## the aqueous conversion of [MoO2(C6H7O7)(OH)] (distorted octahedral, singlet, ligand bound by 1 alcohol O and 2 carboxyl O, protonated at carboxyl O ×3) to [MoO(C6H6O7)(OH)2] (octahedral, singlet, ligand bound by 1 alcohol O and 2 carboxyl O, protonated at carboxyl O ×2), balanced by liquid water; ligand, in any protonation state: citrate
PBE0-D3(BJ)/SMD//B3LYP-D4 with no outer waters results
remark: not checked against measurements
ΔG⦵ at 25 °C: 5.3 kJ mol⁻¹

## aqueous conversion of [FeCl3(OH)]⁻ (tetrahedral, sextet) to [FeCl3(OH)(H2O)]⁻ (trigonal bipyramidal, sextet), balanced by liquid water
ωB97M-V/SMD//B3LYP-D4 with no outer waters results
remark: not checked against measurements
ΔG⦵ at 25 °C: 18.2 kJ mol⁻¹

## aqueous conversion of [La(HO2)(H2O)7]²⁺ (distorted capped square antiprismatic, singlet, ligand bound by 1 O and 1 OH, protonated at coordinated O) to [La(HO2)(H2O)6]²⁺ (dodecahedral, singlet, ligand bound by 1 O and 1 OH, protonated at coordinated O), balanced by liquid water; ligand, in any protonation state: peroxide
LC-ωPBE-D3(BJ)/SMD//B3LYP-D4 with no outer waters results
remark: not checked against measurements
ΔG⦵ at 25 °C: -4.2 kJ mol⁻¹

## aqueous conversion of [Ce(H3SiO4)(OH)(H2O)6]⁺ (square antiprismatic, doublet, ligand bound by 1 O, protonated at O ×3) to [Ce(H3SiO4)(OH)(H2O)4]⁺ (octahedral, doublet, ligand bound by 1 O, protonated at O ×3), balanced by liquid water; ligand, in any protonation state: silicate
LC-ωPBE-D3(BJ)/SMD//B3LYP-D4 with no outer waters results
remark: not checked against measurements
ΔG⦵ at 25 °C: -0.1 kJ mol⁻¹

## aqueous conversion of [Ga(C2H4NO2)(H2O)4]²⁺ (octahedral, singlet, ligand bound by 1 O on N and 1 carbonyl O, protonated at amide N) to [Ga(C2H5NO2)(OH)(H2O)4]²⁺ (octahedral, singlet, ligand bound by 1 carbonyl O, protonated at O on N and amide N), balanced by liquid water; ligand, in any protonation state: acetohydroxamate
PBE0-D3(BJ)/SMD//B3LYP-D4 with no outer waters results
remark: not checked against measurements
ΔG⦵ at 25 °C: 29.8 kJ mol⁻¹

## aqueous conversion of [Ce(H3SiO4)(H2O)7]³⁺ (square antiprismatic, singlet, ligand bound by 1 O, protonated at O ×3) to [Ce(H3SiO4)(H2O)6]³⁺ (capped octahedral, singlet, ligand bound by 1 O, protonated at O ×3), balanced by liquid water; ligand, in any protonation state: silicate
PBE0-D3(BJ)/SMD//B3LYP-D4 with no outer waters results
remark: not checked against measurements
ΔG⦵ at 25 °C: 9.0 kJ mol⁻¹

## the aqueous conversion of [Cu(HO2)(H2O)4]⁺ (square pyramidal, doublet, ligand bound by 1 O, protonated at O) to [Cu(HO2)(H2O)3]⁺ (square planar, doublet, ligand bound by 1 O, protonated at O), balanced by liquid water; ligand, in any protonation state: peroxide
LC-ωPBE-D3(BJ)/SMD//B3LYP-D4 with no outer waters results
remark: not checked against measurements
ΔG⦵ at 25 °C: 2.9 kJ mol⁻¹

## aqueous conversion of [Ti(C3H6NO3)(OH)3(H2O)] (distorted octahedral, singlet, ligand bound by 1 amine N and 1 carboxyl O, protonated at alcohol O) to [Ti(C3H5NO3)(OH)2(H2O)] (octahedral, singlet, ligand bound by 1 alcohol O, 1 amine N and 1 carboxyl O), balanced by liquid water; ligand, in any protonation state: L-serinate
LC-ωPBE-D3(BJ)/SMD//B3LYP-D4 with no outer waters results
remark: not checked against measurements
ΔG⦵ at 25 °C: -1.8 kJ mol⁻¹

## aqueous conversion of [Ge(C3H2O4)(OH)3(H2O)]⁻ (octahedral, singlet, ligand bound by 2 carboxyl O) to [Ge(C3H2O4)(OH)3]⁻ (trigonal bipyramidal, singlet, ligand bound by 2 carboxyl O), balanced by liquid water; ligand, in any protonation state: malonate
ωB97M-V/SMD//B3LYP-D4 with 12 explicit outer waters and a learned potential's vibrations results
remark: not checked against measurements; unsure by about 10 kJ/mol
ΔG⦵ at 25 °C: 4.0 kJ mol⁻¹

## aqueous conversion of [Sc(C2H5O7P2)(OH)(H2O)3]⁻ (distorted octahedral, singlet, ligand bound by 2 phosphoryl O, protonated at alcohol O and phosphoryl O) to [Sc(C2H5O7P2)(OH)(H2O)2]⁻ (octahedral, singlet, ligand bound by 3 phosphoryl O, protonated at alcohol O and phosphoryl O), balanced by liquid water; ligand, in any protonation state: 1-hydroxyethane-1,1-diphosphonate
r2SCAN-D4/SMD//B3LYP-D4 with no outer waters results
remark: not checked against measurements
ΔG⦵ at 25 °C: 14.3 kJ mol⁻¹

## aqueous conversion of [CdF(OH)(H2O)3] (distorted trigonal bipyramidal, singlet) to [CdF(OH)(H2O)2] (tetrahedral, singlet), balanced by liquid water
r2SCAN-D4/SMD//B3LYP-D4 with no outer waters results
remark: not checked against measurements; a structure keeps a stray imaginary mode
ΔG⦵ at 25 °C: 3.3 kJ mol⁻¹

## coordination change from octahedral [AlF₄(H₂O)₂]⁻ to trigonal bipyramidal [AlF₄(H₂O)]⁻ in aqueous medium (spin multiplicity 1 for both), balanced by liquid water
ωB97M-V/SMD//B3LYP-D4 with no outer waters results
remark: not checked against measurements
ΔG⦵ at 25 °C: -11.0 kJ mol⁻¹

## aqueous conversion of [Ni(C4H5NO4)(H2O)3] (octahedral, triplet, ligand bound by 1 amine N and 2 carboxyl O) to [Ni(C4H5NO4)(H2O)4] (octahedral, triplet, ligand bound by 1 amine N and 1 carboxyl O), balanced by liquid water; ligand, in any protonation state: L-aspartate
PBE0-D3(BJ)/SMD//B3LYP-D4 with no outer waters results
remark: not checked against measurements
ΔG⦵ at 25 °C: 22.4 kJ mol⁻¹

## aqueous conversion of [Al(C5H8NO4)(OH)(H2O)4]⁺ (octahedral, singlet, ligand bound by 1 carboxyl O, protonated at amine N) to [Al(C5H8NO4)(OH)(H2O)3]⁺ (octahedral, singlet, ligand bound by 2 carboxyl O, protonated at amine N), balanced by liquid water; ligand, in any protonation state: L-glutamate
ωB97M-V/SMD//B3LYP-D4 with no outer waters results
remark: not checked against measurements
ΔG⦵ at 25 °C: -0.8 kJ mol⁻¹

## aqueous conversion of [Cu(C2H8N2)(H2O)]⁺ (distorted trigonal planar, singlet, ligand bound by 2 amine N) to [Cu(C2H8N2)(H2O)2]⁺ (tetrahedral, singlet, ligand bound by 2 amine N), balanced by liquid water; ligand, in any protonation state: ethylenediamine
PBE0-D3(BJ)/SMD//B3LYP-D4 with no outer waters results
remark: not checked against measurements
ΔG⦵ at 25 °C: 10.9 kJ mol⁻¹

## aqueous conversion of H4P2O7 (singlet, closed by a hydrogen bond from an acidic OH to another of its oxygens, protonated at phosphoryl O ×4) to H4P2O7 (singlet, protonated at phosphoryl O ×4), ligand, in any protonation state: pyrophosphate
ωB97M-V/SMD//B3LYP-D4 with no outer waters results
remark: not checked against measurements
ΔG⦵ at 25 °C: 1.4 kJ mol⁻¹